First-principles data

With DFT-PBEsol, we obtain for Pd2Cu9Au3 [I4/mmm] a DOS near EF (about ±0.4 eV) of 0.315 states/eV per atom and an energy relative to the composition-weighted average of PdAu6 and PdCu6 in their P4/mmm forms of -36.89 meV atom⁻¹.
With hybrid DFT (HSE06), we obtain for a (1 1 0)-oriented V2Mo surface [I4/mmm, no. 139] (8.5 Å film) (remark: doubtful: it includes the strain energy of another functional's geometry) a surface energy of 2.74 J m⁻².
Calculations on a neutral V(Pt) center (next to 2 Ag, 8 Pt and 2 Zr) in ZrPt6Ag [P4/mmm, no. 123] (32-atom cell, from the pure elements) with DFT (LDA) (remark: doubtful: it includes the strain energy of another functional's geometry) yield a formation energy of 2.04 eV.
Calculations on the (11-20) surface of TiSiC2 [P3m1] (4.9 Å film) with WC yield an electron affinity of 3.58 eV.